- Ag6 P1 Sb1 Te6 (space group #160): PBEsol+D3(BJ) hole effective mass mh* harmonically averaged over directions 0.290 m_0
- kyanite (Al2SiO5), -1.2% biaxial strain in the (100) plane: DFT (r2SCAN) hole effective mass mh* harmonically averaged over directions 2.256 m_0, strain energy Es 4.021 meV per atom, average in-plane stress (σxx + σyy)/2 (tensile > 0) -5.499 GPa
- Mg3Al2Se6 (magnesium aluminum selenide) (space group #146): DFT (r2SCAN) hole effective mass mh* harmonically averaged over directions 1.568 m_0, shear modulus (VRH average) 17.63 GPa, E_VRH 45.56 GPa, single-crystal elastic constant C11 56.84 GPa, single-crystal elastic constant C12 23.70 GPa
- KInSe2 (potassium indium selenide) (space group #122): DFT-PBEsol hole effective mass mh* harmonically averaged over directions 0.526 m_0
- ordered In0.4Al0.6As0.6Sb0.4 (space group #44), +1.5% biaxial strain in the (001) plane, other dimensions held: DFT (r2SCAN) hole effective mass mh* harmonically averaged over directions 0.154 m_0, strain energy Es 5.044 meV per atom, average in-plane stress (σxx + σyy)/2 (tensile > 0) 1.913 GPa
- K3BrI2 (space group Imm2): DFT-PBEsol (remark: doubtful) hole effective mass mh* harmonically averaged over directions 5.074 m_0
- ordered In0.75Al0.25P0.75As0.25 (space group #8): DFT (r2SCAN) hole effective mass mh* harmonically averaged over directions 0.215 m_0
- Al1 Cu1 S1 Te1 (space group #24): WC hole effective mass mh* harmonically averaged over directions 0.336 m_0
- MgHgZnS3 (magnesium mercury zinc sulfide) (space group #44): DFT-PBEsol hole effective mass mh* harmonically averaged over directions 0.381 m_0
- Sr2Al3GaSe8 (space group Pm), on the lattice of Ba2Al3GaSe8: DFT (r2SCAN) hole effective mass mh* harmonically averaged over directions 0.768 m_0
- Mg2PN3 (space group Cmc21): SCAN hole effective mass mh* harmonically averaged over directions 1.164 m_0
- PbSnS2 (space group Amm2), +0.5% biaxial strain in the (001) plane: MS0 hole effective mass mh* harmonically averaged over directions 0.204 m_0